Calculated properties

Within r2SCAN+rVV10, a free-standing (111) film of 5 cation layers cut from non-polar orthorhombic (Pbcn) ZrO2 (indexed on a 5.0 × 5.6 × 5.2 Å cell, with 1 HF taken up on each face per 48 Å² cell) (remark: not checked against measurements; the Pbcn crystal isn't quite a minimum; it may have no barrier to the lower form; only metastable) is found to have a polar displacement of the cations relative to the anions in the film's middle (in-plane magnitude) of 0.115 Å and a polar displacement of the cations relative to the anions in the film's middle (out-of-plane magnitude) of 0.003 Å.
The Mn_i defect in zincblende AlP was studied in HSE06, where its distance from the Mn atom to its nearest neighbour, P (charge +2) equals 2.40 Å, its distance from the Mn atom to its nearest neighbour, P (charge +1) equals 2.36 Å and its distance from the Mn atom to its nearest neighbour, P (charge 0) equals 2.35 Å.
Within rev-vdW-DF2, an ordered monolayer of the carboxylic acid C8H8O2 (R-COOH → RCOO* + H*, R = benzyl, H* on a surface anion) on clean Cu2O(111) surface (packing density 4.84 molecules/nm², 3 per supercell) (remark: this kind of calculation missed its lab check; such changes were mostly too negative; a non-stoichiometric surface may be more stable; not every molecule is bonded to the surface; protons moved, so the layer isn't quite the equation's product; includes a rearrangement of the surface) is found to have a change in work function on coating (the step in the vacuum level, with no band bending) of -1.22 eV.
Zn_Si at the (131) twin boundary in C54 TiSi2 (substituting on the most compressed Si site, one solute atom per 0.73 nm², with a the shortest axis and c the longest) was studied in r2SCAN (remark: not checked against measurements), where its segregation energy from a substitutional site in bulk TiSi2 (negative if bound) equals -0.20 eV.
thermal ALD, Ni(CH2CHCH2)Cp/O2/H2, Ni on Ni(111) (doses: 10 Pa for 2 s then 100 Pa for 10 s then 100 Pa for 10 s, with 5 s purges) was studied in a mean-field microkinetic model on r2SCAN+rVV10//rev-vdW-DF2 (worse than guessing on published processes) (remark: this model missed its lab check; the model has no sink for the precursor's carbon, so any that stays limits growth; no sign that the precursor is stable), where its highest temperature of the ALD window (scanned from 50 to 400 °C) equals 400 °C.
Within r2SCAN, an O atom (bonded to 4 Zn; 3.97 Å from the defect) at interstitial H (charge -1; as a hydroxyl; nearest metals Zn at 2.4 Å, Zn at 2.7 Å, Zn at 2.7 Å, In at 2.8 Å and In at 2.9 Å) in indium zinc oxide (amorphous, 1 In per 3 Zn) (remark: such values missed their lab check; a learned potential made the glass; it may ionize in a larger cell; metals trap two of the electrons, and in HSE06 such forms are almost never as stable as charge +1; includes a lasting rearrangement of the glass) is found to have a quadrupole coupling C_Q of ¹⁷O of -1.53 MHz and a field-gradient asymmetry η of 0.27.
Si–F bond scission via acid hydrolysis with H3O⁺(aq) in the post-halogen-etch silicon model cluster Si(SiH3)3–F (1 M etchant, 4 more waters treated explicitly, associative channel) was studied in r2SCAN-D4/SMD//B3LYP-D4 (remark: this method missed its lab check; rough, as its top isn't a saddle; probably too high, as the hydronium must stay beside the bond), where its Gibbs energy barrier at 25 °C (largest rise from the reactants or any minimum reached first) equals 77.3 kJ/mol and its log10 of the Eyring rate per bond in s⁻¹ (25 °C, 1 mol/L of etchant) equals -0.7.
A Ga atom (bonded to 4 O; 3.64 Å from the defect) at an O vacancy (charge 0; the missing O was bonded to 2 In, 1 Ga and 1 Zn; nearest metals In at 1.8 Å, Zn at 1.9 Å, In at 2.3 Å, Zn at 3.2 Å and Ga at 3.2 Å) in amorphous oxide with a metal composition of In:Ga:Zn = 1:3:2 was studied in r2SCAN (remark: such values missed their lab check; a learned potential made the glass; includes a lasting rearrangement of the glass), where its quadrupole coupling C_Q of ⁷¹Ga equals -10.9 MHz and its field-gradient asymmetry η equals 0.59.
Within PBEsol on HSE06 geometries, the Mg_Hf–Zr_Hf pair in monoclinic HfO2 [P2_1/c] (charge -1, spin 1/2, about C1 symmetry, nucleus: O with 1 Zr at 1.97 Å, 1 Mg at 2.02 Å and 1 Hf at 2.07 Å, 2.77 Å from the atom with the most spin) (remark: this charge is never the stable one) is found to have an isotropic ¹⁷O hyperfine coupling a of -4.92 MHz, an axial ¹⁷O hyperfine coupling b (A∥ = a + 2b) of -7.92 MHz, a quadrupole coupling eQVzz/h of ¹⁷O of 1.10 MHz and a net spin on the atom (in its Voronoi cell) of 0.051 electrons.
One triplet O2 molecule in amorphous hydrogenated silicon-rich nitride (SiN:H) with 13 atomic percent hydrogen (simulation cell Si52N56H16) (lowest-energy solute site in one amorphous cell, centred 2.16 Å from the nearest atom of the solute-free host, minimum solute–host separation r(O–H) = 2.08 Å) was studied in r2SCAN on r2SCAN+rVV10 geometries (remark: not checked against measurements; the glass is a bond-switching model; the search can miss sites where the gas takes an electron or reacts), where its solution energy (from the free gas, negative if bound) equals 0.21 eV.
Within binary-encounter-Bethe (BEB) theory on Hartree-Fock orbitals with an ωB97M-V threshold, gaseous ZnMe(dmae) (name: (2-dimethylaminoethoxo)(methyl)zinc) (remark: this method missed its lab check) is found to have a peak total electron-impact ionization cross section of 19.3 Å².
interstitial-type O defect near the boundary of non-crystalline Al2O3 on non-crystalline In3GaZn2O8 (2.5 Å into the amorphous In3GaZn2O8 from interface 2, bonded to 1 Ga + 2 In + 1 Zn at charge +1, bonded to 3 In + 1 Zn at charge -2) was studied in TASK (remark: one site in one model; the defect moves or rebonds away from this site; not converged with the cell's size; the same calculation in HSE06 missed its lab check), where its effective correlation energy U (charge 0) equals 1.31 eV.